{"compound": "scandium tungsten oxide (ScWO4)", "space_group": "Cmmm", "method": "r2SCAN+U", "calculated least direct gap [eV]": 2.27, "calculated band gap with spin-orbit coupling [eV]": 1.82}